Calculated properties

1. CoIr3La18Ni2 [P-1], at p = 6 GPa: r2SCAN meta-GGA calculated band gap 0.0 eV
2. CsGa2KPb2 [P4mm]: HSEsol calculated band gap 0.0 eV